Simulation summary

## ordered Sn0.125Si0.875 [R3m, no. 160]
GFN1-xTB (tight binding) results
remark: doubtful: the gap is so narrow that the bands may be crossed or inverted
computed band gap Eg: 0.13 eV

## AgInZn [F-43m, no. 216]
HSE06 results
formation enthalpy: 0.07 eV per atom